Simulation summary

When La₂Mo₂Al₂C (C2/m, no. 12) (lattice fixed to that of La₂Fe₂Al₂C) is calculated with DFT-PBEsol, the density of states within about 0.2 eV of the Fermi level is 0.834 states/eV per atom. We ran vdW-DF-C09 on Pt₂RhCo₄Ni (P4/mmm, no. 123) and found that its density of states within about 0.2 eV of the Fermi level is 1.256 states/eV per atom, its spin polarisation near the Fermi level is -45.41 % and its largest spin moment on one atom is 1.715 μB. When ZrPt7 (Fm-3m) (+3% uniaxial strain along [111]) is calculated with DFT-HSE06, the density of states within about 0.2 eV of the Fermi level is 0.715 states/eV per atom. When BaSrHg2Sb2 (P-3m1) is calculated with DFT-r2SCAN, the density of states within about 0.2 eV of the Fermi level is 0.314 states/eV per atom.